DFT results

The reaction Cr(CO)6 → Cr(CO)5* + CO (neutral ligand's displacement) on α-cristobalite SiO2(101) with 4.9 single silanols per nm² (1.63 nm² cell) was studied in transition-state theory on ωB97M-V//r2SCAN+rVV10 (remark: not checked against measurements), where its log10 of the reaction rate per free site in s⁻¹ from the gas at 1 Torr and 100 °C equals -11.0, its log10 of the reaction rate per free site in s⁻¹ from the gas at 1 Torr and 200 °C equals -8.2, its log10 of the reaction rate per free site in s⁻¹ from the gas at 1 Torr and 300 °C equals -6.3, its log10 of the reaction rate per free site in s⁻¹ from the gas at 1 Torr and 400 °C equals -5.0, its log10 of the rate constant in s⁻¹ from the adsorbed state at 100 °C equals -5.9 and its log10 of the rate constant in s⁻¹ from the adsorbed state at 200 °C equals -1.7.